{"formula": "rhombohedral GaAl₂BP₄", "sg": "R3m", "case": "-1.2% isotropic strain within the (0001) plane", "xc": "DFT (PBEsol)", "total energy per atom referenced to zero strain [meV/atom]": 3.271, "half-trace of the in-plane stress tensor (compression negative) [GPa]": -2.450}
{"formula": "tetragonal SnGe₃Si₆", "sg": "I4̄m2", "case": "[110] axis strained by -3%, remaining dimensions unchanged", "xc": "PET-MAD-S 1.6 (machine-learned potential)", "total energy per atom referenced to zero strain [meV/atom]": 7.502, "σ_uniaxial (tensile > 0) [GPa]": -3.677}